Computed values

Q: What does r2SCAN meta-GGA give for near-interfacial V_O defect with one N atom added, a-SiO2 on a-InGaZnO4 (2.2 angstroms inside the InGaZnO4 (amorphous) from interface 1) (remark: one site in one model; shallow levels aren't counted; the passivant doesn't stay bonded at the defect; includes a wider rearrangement of the stack; a more oxidized form may be more stable)?
A: The most stable defect charge state with the Fermi energy at the amorphous InGaZnO4 valence-band edge is 5 e.

Q: What does HISS give for interstitial Cl near the a-Al2O3/a-InGaZnO4 interface (in a-InGaZnO4, 0.9 Å from interface 1, bonded to 1 Ga + 1 Zn for q = +1 and 1 Ga + 1 Zn for q = -1) (remark: one site in one model; shallow levels aren't counted; includes a wider rearrangement of the stack; the defect moves or rebonds away from this site)?
A: The most stable defect charge state with the Fermi energy at the amorphous InGaZnO4 valence-band edge is 1 e and the stable charge state at the CBM of amorphous InGaZnO4 is -1 e.